DFT results

compound & system & method & remark & E_def,surf [eV] & E(adsorbate in adsorbed geometry) − E(relaxed free adsorbate) [eV] & interaction energy between the deformed adsorbate and the deformed surface [eV] & nonlocal dispersion contribution to the adsorption energy [eV] & adsorption ΔZPE [eV] & highest adsorbate harmonic frequency [cm⁻¹] \\
\hline
CF4 adsorbed on amorphous SiO2 with 4.1 Si-CH3 per nm² & coverage 0.69 per nm², intact & r2SCAN+rVV10 & one small patch, and a learned potential made the glass & 0.01 & 0.00 & -0.34 & -0.24 & 0.01 & 1246 \\
SiCl4 adsorbed on Si(100)-(2×1), with one H on each dimer atom & coverage 0.85 per nm², intact & r2SCAN+rVV10 & - & 0.01 & 0.00 & -0.31 & -0.27 & 0.01 & 610 \\